{"compound": "Tl3Co2Cl8", "space_group": "#12", "method": "r²SCAN+U+rVV10", "mean Bader basin volume (Tl) [Å³]": 30.7, "mean Bader basin volume (Co) [Å³]": 12.0, "mean Bader basin volume (Cl) [Å³]": 30.3}
{"compound": "CaW(PO4)2", "space_group": "#12", "method": "r²SCAN+U", "field gradient Vzz (Ca) [×10²¹ V/m²]": -4.08, "field gradient's asymmetry (Ca)": 0.74, "quadrupole coupling size (Ca) [MHz]": 4.02, "highest NQR line (Ca) [MHz]": 0.812, "field gradient Vzz (W) [×10²¹ V/m²]": 34.0, "field gradient's asymmetry (W)": 0.40}
{"compound": "Y6MgSn2S14", "space_group": "#143", "method": "r2SCAN", "energy above hull [meV/atom]": 31, "cohesive energy [eV/atom]": 5.05, "density [g/cm³]": 4.06, "formation energy with spin-orbit coupling [eV/atom]": -1.813}
{"compound": "PdPtBi4", "space_group": "#14", "method": "r²SCAN+rVV10", "electrons per atom (filled shells, Bi 6p)": 3.1, "band centre from the Fermi level (filled shells, Bi 6p) [eV]": -2.91}
{"compound": "Rb5PaSe5", "space_group": "C2/m", "method": "HSE06", "calculated band gap [eV]": 2.62}
{"compound": "Sc6MgPd5", "space_group": "#71", "method": "r2SCAN", "field gradient Vzz (Mg) [×10²¹ V/m²]": -0.28, "field gradient's asymmetry (Mg)": 0.14, "quadrupole coupling size (Mg) [MHz]": 1.37, "highest NQR line (Mg) [MHz]": 0.409}
{"compound": "La2Cu5Al5", "space_group": "#47", "method": "r2SCAN", "resistivity times mean free path along worst axis [×10⁻¹⁶ Ω m²]": 17.8}
{"compound": "ScFe3C", "space_group": "#221", "method": "r2SCAN", "remark": "metallic, and in good metals electrons carry most of the heat", "bulk over shear modulus": 1.69, "longitudinal sound speed [km/s]": 5.64, "transverse sound speed [km/s]": 3.24, "mean sound speed [km/s]": 3.60, "Debye temperature [K]": 469, "minimum lattice thermal conductivity [W/(m K)]": 1.3}